First-principles data

Task: estimate the PBE0-D3(BJ)/SMD//B3LYP-D4 result for the aqueous cleavage of the Si-N bond of Si(SiH3)2(NH2)-NHSiH3 (a cluster model of silicon-rich nitride) by F⁻ (microsolvated by 3 extra waters, 1 mol/L etchant, associative route) (remark: this method missed its lab check; no saddle was found, so a constrained structure stands in for it).
Answer: ΔG(TS3, Si–N cleavage) vs. separated reactants at 25 °C 83.2 kJ mol⁻¹

Q: What does LC-ωPBE-D3(BJ)/SMD//B3LYP-D4 give for the aqueous-phase attack of the H2PO4⁻ ion that cleaves the Si–N bond of Si(NHSiH3)2(NH2)-NH2 (a cluster representing silicon nitride) (microsolvated by 3 extra waters, 1 mol/L etchant, associative route) (remark: this method missed its lab check)?
A: The ΔG(TS3, Si–N cleavage) vs. separated reactants at 25 °C is -10.8 kJ mol⁻¹ and the ΔG of the product complex vs. separated reactants (25 °C) is -59.5 kJ mol⁻¹.

Q: What does ωB97M-V/C-PCM//B3LYP-D4 give for aqueous Ga-Sb scission with HBr as the etching species (GaCl2(H2O)-SbH2 cluster for GaSb) (explicit solvation by 3 extra waters, 1 molar etchant in preassociated form, bond from metal to entering group formed first) (remark: this method missed its lab check; in ωB97M-V/SMD it lies below a neighboring minimum, so is no barrier from that side; the vibrations don't confirm a saddle; includes the metal's uptake of water; the metal may hold too few waters)?
A: The ΔG(TS3, Ga–Sb cleavage) vs. separated reactants at 25 °C is 30.9 kJ mol⁻¹.

Task: estimate the ωB97M-V/C-PCM//B3LYP-D4 result for the aqueous Si(GeH3)2(OH)-GeH3 + HF + H3O⁺ reaction (Si–Ge cleavage, SiGe cluster model) (explicit solvation by 3 extra waters, 1 molar etchant in preassociated form, associative channel) (remark: this method missed its lab check; in ωB97M-V/SMD it lies below a neighboring minimum, so is no barrier from that side).
Answer: G(TS3, 2 H transfers) − ΣG(isolated reactants) at 25 °C 96.9 kJ mol⁻¹

Task: estimate the PBE0-D3(BJ)/SMD//B3LYP-D4 result for the aqueous cleavage of the Si-O bond of SiF3-OSi(OH)3 (a cluster model of SiO2) by acid hydrolysis with H3O⁺ (2 further explicit waters, etchant at 1 mol/L, associative path) (remark: this method missed its lab check; in ωB97M-V/SMD it lies below a neighboring minimum, so is no barrier from that side; probably too high, as the hydronium must stay beside the bond).
Answer: ΔG(TS3, H transfer) vs. separated reactants at 25 °C 63.2 kJ mol⁻¹ and relative Gibbs energy of TS4 (hydrogen transfer, 25 °C, separated reactants taken as zero) 66.6 kJ mol⁻¹

Task: estimate the LC-ωPBE-D3(BJ)/SMD//B3LYP-D4 result for the aqueous cleavage of the Si-P bond of SiH2(OH)-PH2 (a cluster model of phosphorus-doped silicon) by HF with H3O⁺ (3 further explicit waters, etchant at 1 mol/L, its parts already together, associative path) (remark: this method missed its lab check; no saddle was found, so a constrained structure stands in for it; in ωB97M-V/SMD it lies below a neighboring minimum, so is no barrier from that side).
Answer: Gibbs energy ΔG of transition state 3 (silicon–oxygen bond formation) at 25 °C with respect to the reactants at infinite separation 2.6 kJ mol⁻¹

Q: What does r²SCAN-D4/SMD//B3LYP-D4 give for HF2⁻-mediated Si–O bond scission in the SiO2 model cluster Si(OH)2F-OSiH3 in water (microsolvated by 2 extra waters, 1 mol/L etchant, associative route) (remark: this method missed its lab check; no saddle was found, so a constrained structure stands in for it)?
A: The ΔG(TS3, Si–O cleavage) vs. separated reactants at 25 °C is 22.7 kJ mol⁻¹.

Task: estimate the ωB97M-V/SMD//B3LYP-D4 result for water-induced Si–O bond scission of Si(OH)2F-OH in aqueous medium (associative route in pure H₂O, 3 explicit waters in addition to the reactants) (remark: this method missed its lab check; in ωB97M-V/SMD it lies below a neighboring minimum, so is no barrier from that side).
Answer: ΔG(TS3, H transfer) vs. separated reactants at 25 °C 43.0 kJ mol⁻¹

Q: What does ωB97M-V/C-PCM//B3LYP-D4 give for aqueous Si-O scission with H3PO4 as the etching species (Si(OSiH3)2(OCH3)-OSiH3 cluster for SiO2) (microsolvated by 3 extra waters, 1 mol/L etchant, associative route) (remark: this method missed its lab check; in ωB97M-V/SMD it lies below a neighboring minimum, so is no barrier from that side)?
A: The ΔG(TS3, Si–O cleavage) vs. separated reactants at 25 °C is 71.9 kJ mol⁻¹.

Task: estimate the r²SCAN-D4/SMD//B3LYP-D4 result for Ti–O bond cleavage by HCl in the titanium silicate cluster model Ti(OH)3-OSi(OH)3 in aqueous solution (explicit solvation by 3 extra waters, 1 molar etchant in preassociated form, bond from metal to entering group formed first) (remark: this method missed its lab check; the vibrations don't confirm a saddle; includes the metal's uptake of water; the metal may hold too few waters; forms with a further bridge, which can be much lower, were left out).
Answer: ΔG(TS3, Ti–O cleavage) vs. separated reactants at 25 °C 8.2 kJ mol⁻¹

Q: What does ωB97M-V/SMD//B3LYP-D4 give for the reaction in water in which HO2⁻ retains its O–O bond while cleaving the Ta–O bond of a TaO(OH)2-OTaO(OH)2 cluster used to model Ta2O5 (3 additional explicit water molecules, 1 M etchant, pathway in which the metal first binds the incoming group) (remark: this method missed its lab check; in ωB97M-V/SMD it lies below a neighboring minimum, so is no barrier from that side; includes the metal's uptake of water; the metal may hold too few waters; forms with a further bridge, which can be much lower, were left out)?
A: The ΔG(TS3, H transfer) vs. separated reactants at 25 °C is -158.6 kJ mol⁻¹.

Task: estimate the r²SCAN-D4/SMD//B3LYP-D4 result for silicon native-oxide cluster Si(OSiH3)(SiH3)2-H: Si-H cleavage by aqueous OH⁻ with N(CH3)4⁺ (explicit solvation by 3 extra waters, 1 molar etchant in preassociated form, associative channel) (remark: this method missed its lab check; in ωB97M-V/SMD it lies below a neighboring minimum, so is no barrier from that side).
Answer: ΔG(TS3, H transfer) vs. separated reactants at 25 °C 7.3 kJ mol⁻¹

Q: What does LC-ωPBE-D3(BJ)/SMD//B3LYP-D4 give for hydrolysis of the Si–O bond in the SiO2 cluster model SiF3-OSi(OH)3 by H2O in aqueous solution (1 additional explicit water molecule(s), neat water, associative pathway) (remark: this method missed its lab check; the vibrations don't confirm a saddle)?
A: The ΔG(TS3, H transfer) vs. separated reactants at 25 °C is 48.9 kJ mol⁻¹.

Q: What does PBE0-D3(BJ)/SMD//B3LYP-D4 give for rupture of the B-O bond in the BSG cluster model B(OH)F-OSi(OH)3 by HF with H3PO4 (aq) (explicit solvation by 3 extra waters, 1 molar etchant in preassociated form, associative channel) (remark: this method missed its lab check; no saddle was found, so a constrained structure stands in for it)?
A: The G_rel of TS3 (breaking B···O bond, 2 H transfers, zero at separated reactants, 25 °C) is 25.8 kJ mol⁻¹.

Task: estimate the DLPNO-CCSD(T)/CBS//B3LYP-D4 plus ωB97M-V/SMD solvation result for the H3O⁺-assisted cleavage of the Si-Si bond in the silicon model cluster SiH(OH)2-SiH3 by HF in water (explicit solvation by 3 extra waters, 1 molar etchant in preassociated form, associative channel) (remark: this method missed its lab check; in ωB97M-V/SMD it lies below a neighboring minimum, so is no barrier from that side).
Answer: G(TS3, 3 H transfers) − ΣG(isolated reactants) at 25 °C 79.8 kJ mol⁻¹

Task: estimate the PBE0-D3(BJ)/SMD//B3LYP-D4 result for the aqueous cleavage of the Si-N bond of Si(NH2)3-NH2 (a cluster model of silicon nitride) by H3PO4 with H3O⁺ (3 further explicit waters, etchant at 1 mol/L, its parts already together, associative path) (remark: this method missed its lab check).
Answer: Gibbs energy ΔG of transition state 3 (silicon–oxygen bond formation) at 25 °C with respect to the reactants at infinite separation -83.1 kJ mol⁻¹ and relative Gibbs energy of intermediate 5 (adduct, 25 °C, separated reactants = 0) -188.6 kJ mol⁻¹

Task: estimate the LC-ωPBE-D3(BJ)/SMD//B3LYP-D4 result for F⁻-induced Ge–O bond scission in the GeO2 model cluster Ge(OGeH3)2(OH)-OGeH3 in water (microsolvated by 3 extra waters, 1 mol/L etchant, associative route) (remark: this method missed its lab check; in ωB97M-V/SMD it lies below a neighboring minimum, so is no barrier from that side).
Answer: ΔG(TS3, Ge–O cleavage) vs. separated reactants at 25 °C 77.5 kJ mol⁻¹

Task: estimate the r²SCAN-D4/SMD//B3LYP-D4 result for the aqueous cleavage of the Si-N bond of Si(OH)F2-NHSiH3 (a cluster model of silicon nitride) by HF with H3PO4 (3 further explicit waters, etchant at 1 mol/L, its parts already together, associative path) (remark: this method missed its lab check; no saddle was found, so a constrained structure stands in for it).
Answer: ΔG(TS3, Si–N cleavage) vs. separated reactants at 25 °C -12.8 kJ mol⁻¹

Task: estimate the LC-ωPBE-D3(BJ)/SMD//B3LYP-D4 result for the aqueous cleavage of the Si-O bond of SiF3-OSi(OH)3 (a cluster model of SiO2) by HF2⁻ (2 further explicit waters, etchant at 1 mol/L, associative path) (remark: this method missed its lab check; in ωB97M-V/SMD it lies below a neighboring minimum, so is no barrier from that side).
Answer: ΔG(TS3, H transfer) vs. separated reactants at 25 °C -34.1 kJ mol⁻¹

Task: estimate the ωB97M-V/C-PCM//B3LYP-D4 result for the aqueous cleavage of the Si-O bond of Si(OH)2-O in the ring Si(OH)2O(SiH2O)3 (a cluster model of SiO2) by H2PO4⁻ (3 further explicit waters, etchant at 1 mol/L, associative path) (remark: this method missed its lab check; in ωB97M-V/SMD it lies below a neighboring minimum, so is no barrier from that side).
Answer: ΔG(TS3, Si–O cleavage) vs. separated reactants at 25 °C 61.9 kJ mol⁻¹

Q: What does PBE0-D3(BJ)/SMD//B3LYP-D4 give for the splitting of the silicon model compound Si(OH)3-SiF3 at the Si-Si bond by HF in water (microsolvated by 3 extra waters, 1 mol/L etchant, associative route) (remark: this method missed its lab check; in ωB97M-V/SMD it lies below a neighboring minimum, so is no barrier from that side)?
A: The ΔG(TS3, H transfer) vs. separated reactants at 25 °C is 2.0 kJ mol⁻¹.

Task: estimate the r²SCAN-D4/SMD//B3LYP-D4 result for aqueous-phase Si-N cleavage by HF + H3PO4 in Si(NHSiH3)(NH2)2-NH2 (SiN cluster model) (explicit solvation by 3 extra waters, 1 molar etchant in preassociated form, associative channel) (remark: this method missed its lab check; in ωB97M-V/SMD it lies below a neighboring minimum, so is no barrier from that side).
Answer: ΔG(TS3, H transfer) vs. separated reactants at 25 °C -97.8 kJ mol⁻¹

Q: What does PBE0-D3(BJ)/SMD//B3LYP-D4 give for HF2⁻-mediated Si–Ge bond scission in the SiGe model cluster Si(GeH3)(SiH3)(OH)-GeH3 in water (microsolvated by 3 extra waters, 1 mol/L etchant, associative route) (remark: this method missed its lab check; in ωB97M-V/SMD it lies below a neighboring minimum, so is no barrier from that side)?
A: The ΔG(TS3, H transfer) vs. separated reactants at 25 °C is 44.5 kJ mol⁻¹.

Q: What does LC-ωPBE-D3(BJ)/SMD//B3LYP-D4 give for the aqueous cleavage of the Si-N bond of Si(SiH3)2(NH2)-NHSiH3 (a cluster model of silicon-rich nitride) by HF with H3O⁺ (explicit solvation by 3 extra waters, 1 molar etchant in preassociated form, associative channel) (remark: this method missed its lab check; no saddle was found, so a constrained structure stands in for it)?
A: The ΔG(TS3, Si–N cleavage) vs. separated reactants at 25 °C is -30.9 kJ mol⁻¹.

Task: estimate the LC-ωPBE-D3(BJ)/SMD//B3LYP-D4 result for the aqueous cleavage of the Si-Ge bond of SiH2(GeH3)-GeH3 (a cluster model of SiGe) by F⁻ (2 further explicit waters, etchant at 1 mol/L, associative path) (remark: this method missed its lab check; no saddle was found, so a constrained structure stands in for it; a structure keeps a stray imaginary mode).
Answer: Gibbs energy ΔG of transition state 3 (silicon–oxygen bond formation) at 25 °C with respect to the reactants at infinite separation 80.8 kJ mol⁻¹

Q: What does ωB97M-V/C-PCM//B3LYP-D4 give for the NH3-aided breaking of the Si-H bond of SiH3-H by H2O under aqueous conditions (microsolvated by 3 extra waters, 1 mol/L etchant, associative route) (remark: this method missed its lab check; in ωB97M-V/SMD it lies below a neighboring minimum, so is no barrier from that side)?
A: The ΔG(TS3, H transfer) vs. separated reactants at 25 °C is 80.4 kJ mol⁻¹.

Q: What does PBE0-D3(BJ)/SMD//B3LYP-D4 give for the aqueous cleavage of the Si-O bond of Si(CH2CH2CF3)(OH)2-OSiH3 (a cluster model of a low-k film or a silane's monolayer) by HF with H3O⁺ (3 further explicit waters, etchant at 1 mol/L, its parts already together, associative path) (remark: this method missed its lab check; in ωB97M-V/SMD it lies below a neighboring minimum, so is no barrier from that side)?
A: The ΔG(TS3, H transfer) vs. separated reactants at 25 °C is 52.4 kJ mol⁻¹.

Task: estimate the PBE0-D3(BJ)/SMD//B3LYP-D4 result for the oxidation of the Zn–S bond in the ZnS cluster model Zn(OH)(H2O)2-SH by Br2 in aqueous solution (microsolvated by 3 additional H2O, c(etchant) = 1 mol/L, oxidation in multiple steps) (remark: this method missed its lab check; the vibrations don't confirm a saddle; includes the metal's uptake of water; the metal may hold too few waters).
Answer: Gibbs energy ΔG of transition state 3 (zinc–bromine bond formation) at 25 °C with respect to the reactants at infinite separation -142.4 kJ mol⁻¹

Q: What does ωB97M-V/SMD//B3LYP-D4 give for the rupture of the Si–N linkage of Si(OH)3–NHSiH3 (a molecular model of silicon nitride) on reaction with the F⁻ ion in water (microsolvated by 6 extra waters, 1 mol/L etchant, associative route) (remark: this method missed its lab check; in ωB97M-V/SMD it lies below a neighboring minimum, so is no barrier from that side)?
A: The ΔG(TS3, H transfer) vs. separated reactants at 25 °C is 37.5 kJ mol⁻¹ and the G_rel of the 4th TS (Si–N bond-breaking step, 25 °C, separated reactants as reference) is 25.3 kJ mol⁻¹.

Q: What does ωB97M-V/C-PCM//B3LYP-D4 give for rupture of the Si-O bond of Si(OH)2-O in cyclic Si(OH)2O(SiH2O)4 by H3PO4 with H3O⁺ in water, Si(OH)2O(SiH2O)4 serving as a cluster model of SiO2 (explicit solvation by 3 extra waters, 1 molar etchant in preassociated form, associative channel) (remark: this method missed its lab check; in ωB97M-V/SMD it lies below a neighboring minimum, so is no barrier from that side; the vibrations don't confirm a saddle)?
A: The ΔG(TS3, Si–O cleavage) vs. separated reactants at 25 °C is 66.8 kJ mol⁻¹.

Task: estimate the LC-ωPBE-D3(BJ)/SMD//B3LYP-D4 result for the rupture of the Si–N linkage of Si(NH2)3–NH2 (a molecular model of silicon nitride) on reaction with the F⁻ ion in water (microsolvated by 4 extra waters, 1 mol/L etchant, associative route) (remark: this method missed its lab check).
Answer: ΔG(TS3, Si–N cleavage) vs. separated reactants at 25 °C 53.9 kJ mol⁻¹ and ΔG of the product complex vs. separated reactants (25 °C) -13.5 kJ mol⁻¹

Task: estimate the ωB97M-V/SMD//B3LYP-D4 result for aqueous Si-O scission with HF as the etching species (SiF3-OSi(OH)3 cluster for SiO2) (microsolvated by 4 extra waters, 1 mol/L etchant, associative route) (remark: this method missed its lab check; in ωB97M-V/SMD it lies below a neighboring minimum, so is no barrier from that side).
Answer: ΔG(TS3, H transfer) vs. separated reactants at 25 °C -6.5 kJ mol⁻¹